Ir2 Sc1 Zr1 [P4/mmm] by DFT-r2SCAN → formation energy -1.00 eV/atom